Task: estimate the PET-OMat-S (machine-learned potential) result for CrGe3La (P63/mmc) (uniaxially strained by +3% along [11-20], zero transverse strain).
Answer: strain energy Es 9.364 meV per atom and uniaxial stress (tension positive) 4.786 GPa

Task: estimate the MACE-MPA-0 (machine-learned potential) result for C2NTa6 (P312) (biaxially strained by +0.75% in the (0001) plane).
Answer: strain energy Es 2.081 meV per atom and average in-plane normal stress (+ tensile, − compressive) 3.174 GPa

Q: What does PET-MAD-S 1.6 (machine-learned potential) give for orthorhombic perovskite scandium aluminate (biaxially strained by +2.4% in the (001) plane)?
A: The strain energy Es is 13.70 meV per atom and the average in-plane normal stress (+ tensile, − compressive) is 9.497 GPa.

Q: What does GGA-PBE give for Hg2Nb2O7 (Fd-3m) (biaxially strained by -0.5% in the (001) plane) (remark: doubtful: it includes the strain energy of another functional's geometry)?
A: The strain energy Es is 3.356 meV per atom.

Q: What does r²SCAN give for Sn2Ge3Si3 (Pm) (-1.2% biaxial strain in the (001) plane)?
A: The strain energy Es is 3.676 meV per atom and the average in-plane normal stress (+ tensile, − compressive) is -1.965 GPa.

Task: estimate the GGA-PBE result for GeSiW (Amm2) (+1% uniaxial strain parallel to [010]).
Answer: strain energy Es 1.659 meV per atom and uniaxial stress (tension positive) 3.753 GPa

Task: estimate the PET-MAD-S 1.6 (machine-learned potential) result for Hf2Si4TiZr (Pm) ((001) biaxial strain, ε∥ = +4.5%, ε⊥ = 0).
Answer: strain energy Es 63.27 meV per atom and average in-plane normal stress (+ tensile, − compressive) 12.40 GPa

Q: What does GGA-PBE give for Ge2SSe3 (C2) (+2% biaxial strain in the (100) plane, other dimensions held)?
A: The strain energy Es is 1.730 meV per atom and the average in-plane normal stress (+ tensile, − compressive) is 0.542 GPa.

Task: estimate the MACE-MPA-0 (machine-learned potential) result for AlCu2InO4 (P-3m1) (-1.5% uniaxial strain parallel to [0001]).
Answer: strain energy Es 2.821 meV per atom and uniaxial stress (tension positive) -4.931 GPa

Task: estimate the PET-MAD-S 1.6+D3(BJ) (machine-learned potential) result for Bi4SSe2Te3 (Pm) (-3% uniaxial strain parallel to [001]).
Answer: strain energy Es 2.294 meV per atom and uniaxial stress (tension positive) -0.799 GPa

Q: What does MACE-MPA-0+D3(BJ) (machine-learned potential) give for monoclinic AlGaO3 (-1.5% uniaxial strain parallel to [010])?
A: The strain energy Es is 2.168 meV per atom and the uniaxial stress (tension positive) is -4.495 GPa.

Q: What does SevenNet-l3i5 (machine-learned potential) give for CsTlCl3 (Fm-3m) (-2% biaxial strain in the (001) plane)?
A: The strain energy Es is 3.838 meV per atom and the average in-plane normal stress (+ tensile, − compressive) is -0.889 GPa.

Q: What does SevenNet-l3i5 (machine-learned potential) give for titanium monoselenide (TiSe) (P63/mmc) (biaxially strained by -1.2% in the (0001) plane)?
A: The strain energy Es is 2.876 meV per atom and the average in-plane normal stress (+ tensile, − compressive) is -2.361 GPa.

Q: What does DFT-LDA give for AsFMo (R3m) (+0.75% uniaxial strain parallel to [1-100])?
A: The strain energy Es is 0.524 meV per atom and the uniaxial stress (tension positive) is 1.471 GPa.

Task: estimate the MACE-MPA-0 (machine-learned potential) result for BiNaP2Se6 (P21) (biaxially strained by -1% in the (001) plane).
Answer: strain energy Es 0.439 meV per atom and average in-plane normal stress (+ tensile, − compressive) -0.264 GPa

Q: What does non-SCC DFTB (tight binding) give for 2H-silicon carbide (P63mc) (biaxially strained by -0.75% in the (0001) plane)?
A: The strain energy Es is 2.093 meV per atom and the average in-plane normal stress (+ tensile, − compressive) is -4.352 GPa.